First-principles data

| formula | system | theory | remark | C_Q(³³S) [MHz] | EFG asymmetry (V_xx − V_yy)/V_zz |
|---|---|---|---|---|---|
| m-HfO₂ | Ba_Hf–S_O, charge +1, spin 1/2, on the O site with 3 Hf at a mean 2.08 Å, about C1 symmetry, nucleus: S with 2 O at 1.66 to 2.02 Å, 3 Hf at 2.48 to 3.21 Å and 1 Ba at 2.84 Å, part of the defect and with the most spin | HSE06 hybrid DFT | this charge is never the stable one; the sign means little, as η is near 1 | -48.1 | 0.94 |